Calculated properties

c-Si, pair made of a carbon interstitial and a substitutional antimony impurity, charge +2, spin 1/2, about Cs symmetry, nucleus: Si with 4 Si at 2.34 to 2.36 Å, 3.25 Å from the atom with the most spin, mean of 2 alike by HSE06 (remark: the isotropic part lacks core polarization) => eigenvalue of A(²⁹Si) closest to zero -19.8 MHz, ²⁹Si hyperfine parameter A_2 (principal values ordered by magnitude) -20.5 MHz, largest-magnitude principal component of A(²⁹Si) -36.7 MHz
4H-SiC, yttrium substitutional on silicon, 4H polytype, charge 0, spin 1/2, on the quasi-cubic site of Si, about Cs symmetry, nucleus: Si with 4 C at 1.87 to 1.89 Å, 4.46 Å from the atom with the most spin, mean of 2 alike by HSE06 (remark: rough, as it's sensitive to the k-mesh; the isotropic part lacks core polarization) => eigenvalue of A(²⁹Si) closest to zero 0.48 MHz, ²⁹Si hyperfine parameter A_2 (principal values ordered by magnitude) 0.64 MHz, largest-magnitude principal component of A(²⁹Si) -7.62 MHz
alpha-quartz SiO2 (P3_221), pair made of a fluorine substitutional on oxygen and an arsenic substitutional on silicon, charge -1, spin 1/2, about C1 symmetry, nucleus: Si with 4 O at 1.60 to 1.63 Å, 3.0 Å from the atom with the most spin by HSE06 (remark: this charge is never the stable one; the isotropic part lacks core polarization) => eigenvalue of A(²⁹Si) closest to zero -9.69 MHz, ²⁹Si hyperfine parameter A_2 (principal values ordered by magnitude) -9.98 MHz, largest-magnitude principal component of A(²⁹Si) -12.9 MHz